Simulation summary

Crystal, Case, Functional, Remark, Vibrational zero-point energy [eV]
gaseous Mo(tBu)Cl5⁻, "doublet, rearranged, anion of: (tert-butyl)pentachloromolybdenum", ωB97X-D3(BJ), lacks the spin-orbit correction, 3.509
gaseous MoO2Cl2(NMe3), name: dichlorodioxo(trimethylamine)molybdenum, ωB97X-D3(BJ), -, 3.674